Simulation summary

Q: What does r2SCAN meta-GGA give for La2Ir3CuGa4 (P-4m2)?
A: The incompressibility is 130 GPa.